NbC (niobium carbide) (space group Fm-3m, cubic), in tension along [111], other stresses relaxed by r2SCAN meta-GGA (remark: past the first instability in r2SCAN) => lateral strain normal to both the tensile axis and [1-10] at 12.5% elongation -2.5 %, lateral strain normal to both the tensile axis and [1-10] at 15% elongation -2.9 %, lateral strain normal to both the tensile axis and [1-10] at 17.5% elongation -3.3 %, lateral strain normal to both the tensile axis and [1-10] at 20% elongation -3.7 %, lateral strain normal to both the tensile axis and [1-10] at 22.5% elongation -4.2 %, lateral strain normal to both the tensile axis and [1-10] at 25% elongation -4.7 %
W (tungsten) (space group Im-3m, cubic), ordered alloy with Pd substituting for 1 of 16 W atoms, neutral W15Pd cell of symmetry Pm-3m, in tension along [100], other stresses relaxed by r2SCAN meta-GGA => lateral strain normal to both the tensile axis and [010] at 15% elongation -4.9 %, lateral strain normal to both the tensile axis and [010] at 17.5% elongation -5.9 %